crystal & space group & functional & result \\
\hline
LiYPdGe₂(102) & I-4m2, No. 119 & r2SCAN & surface energy σ 1.26 J/m2 \\
arsenopyrite-type RuSbTe & P2₁/c, No. 14 & r2SCAN+rVV10 & average volume per atom 22.2 A^3/atom \\
Y₂SnSe & I4₁/amd, No. 141 & r2SCAN+rVV10 & average volume per atom 27.0 A^3/atom \\
sudburyite (palladium antimonide) & - & r2SCAN & ΔEf -0.43 eV atom⁻¹ \\
MgTeO4 & P2/c & Boltzmann equation in r2SCAN & off-diagonal fraction κOD/κL at room temperature (BTE, r2SCAN) 2.26 %; max-to-min anisotropy ratio of the phonon thermal conductivity at room temperature from r²SCAN BTE calculations 1.65; smallest eigenvalue of the κL tensor at room temperature (r2SCAN-BTE) 10.30 W/m-K; mean ratio of phonon line width to phonon frequency at room temperature (DFT-BTE, r2SCAN) 1.02 %; r2SCAN direction-averaged lattice thermal conductivity κL at room temperature 12.6 W/m-K \\
Zn₃Ti₂O₇ & Cmc2₁, No. 36 & HSE06 & average volume per atom 10.2 A^3/atom \\
β-vanadia & P2₁/m, No. 11 & r2SCAN+D4 & magnetic moment 0.00 μ_B/atom \\
TlCuHfSe₃ & Cmcm, No. 63 & HSE06 & theoretical Eg 1.24 eV \\
Mg₂ZnSe₂S & Cc, No. 9 & r2SCAN & theoretical direct band gap 2.98 eV \\
Sc₂RuAl₃(21-30) & P6₃/mmc, No. 194 & r2SCAN+rVV10 & work function φ 3.85 eV \\
Fe₅Ir₃ & Cmmm, No. 65 & PBEsol & mean current spin polarization ⟨P⟩ (e-ph scattering only) 47 %; maximum current spin polarization in any direction (electron–phonon scattering only) 54 %; magnitude of the average transport spin polarization (electron–phonon scattering only) 47 %; lowest principal resistivity ρ_min at room temperature (phonon scattering only) 24.26 uOhm cm \\
Lu2Mn2O7 & Fd-3m & r2SCAN & average volume per atom 10.7 A^3/atom \\